DFT results

formula	theory	charge on the tungsten centre in the product by Hirshfeld partitioning [e]	charge on the silicon centre in the product by Hirshfeld partitioning [e]
gas-phase addition WO2Cl2 + SiH3N(CH3)2 → WO(N(CH3)2)(SiH3O)Cl2	ωB97X-D3(BJ)	0.75	0.37